Simulation summary

NaH2I (#11), nanosheet, 3 layers | LDA | calculated energy gap 4.1 eV
Al8RuFe3Ti4 (#215) | HSE06 | calculated energy gap 0.8 eV